First-principles data

Within SOGGA, a neutral germanium-on-phosphorus antisite defect (GeP) in BaGeP2 in I-42d (32-atom cell, from the pure elements) (remark: doubtful: it includes the strain energy of another functional's geometry) is found to have an E_f of 1.07 eV.

Within r2SCAN meta-GGA, a neutral gallium-on-arsenic antisite defect (GaAs) (site 2 of 3) in As3Ga2In in P-4m2 (24-atom cell, from the pure elements) is found to have an E_f of 2.00 eV.

A neutral cadmium-on-zinc antisite defect (CdZn) in CdMgO3Zn in C2/m (36-atom cell, from the pure elements) was studied in DFT (PBEsol), where its E_f equals 0.99 eV.

Within WC, a neutral missing thallium atom (VTl) (site 2 of 2) in Br3RbTl in R-3 (40-atom cell, from the pure elements) (remark: doubtful: it includes the strain energy of another functional's geometry) is found to have an E_f of 1.91 eV.

Within HSE06 hybrid DFT, a neutral missing barium atom (VBa) in Au3Ba2Ga4In in P-4m2 (30-atom cell, from the pure elements) (remark: doubtful: it includes the strain energy of another functional's geometry) is found to have an E_f of 3.39 eV.

Within DFT (PBEsol), a neutral missing calcium atom (VCa) in CaIn2LaRh4 in P-6m2 (32-atom cell, from the pure elements) is found to have an E_f of 3.70 eV.

Within DFT-LDA, a neutral missing tellurium atom (VTe) in Li2Rb2Te4Zr in C2 (36-atom cell, from the pure elements) (remark: doubtful: it includes the strain energy of another functional's geometry) is found to have an E_f of 3.55 eV.

A neutral missing yttrium atom (VY) (5-fold site) in yttrium monocarbide in C2/m (24-atom cell, C-rich) was studied in r2SCAN meta-GGA, where its E_f equals 2.75 eV.

A neutral missing tellurium atom (VTe) (site 1 of 2) in SbSiTe2Y4 in P2/m (32-atom cell, from the pure elements) was studied in PET-OMAD-S (machine-learned potential), where its E_f equals 3.91 eV.

A neutral missing sulfur atom (VS) (site 1 of 4) in Mo2S8SnW in P-6m2 (48-atom cell, from the pure elements) was studied in HSE06+D3(BJ) (remark: doubtful: it includes the strain energy of another functional's geometry), where its E_f equals 4.47 eV.

Neutral interstitial carbon (C_{i}) in GeIrTi in P-6m2 (36-atom cell, from the pure elements) was studied in N12 (remark: doubtful: it includes the strain energy of another functional's geometry), where its E_f equals 1.58 eV.

A neutral Ge vacancy (site 8 of 8) in Sn7SiGe8 in Cm (48-atom cell, from the pure elements) was studied in DFT (PBEsol) (remark: doubtful: a label or description may not fit the structure that was computed), where its E_f equals 0.11 eV.

Within PET-MAD-S 1.6 (machine-learned potential), a neutral missing bismuth atom (VBi) in Bi2TiZr6 in P31m (27-atom cell, from the pure elements) is found to have an E_f of 3.53 eV.

Within DFT (PBEsol), a neutral missing thulium atom (VTm) in Ir2Tm in Fd-3m (24-atom cell, Ir-rich) is found to have an E_f of 2.07 eV.

A neutral missing antimony atom (VSb) in Ga2Ni5Sb in I4/mmm (32-atom cell, from the pure elements) was studied in DFT (PBEsol), where its E_f equals 2.83 eV.

A neutral O interstitial in BeLa3CrS7 in P63 (24-atom cell, from the pure elements) was studied in TM (remark: not the ground state; doubtful: it includes the strain energy of another functional's geometry), where its E_f equals -1.31 eV.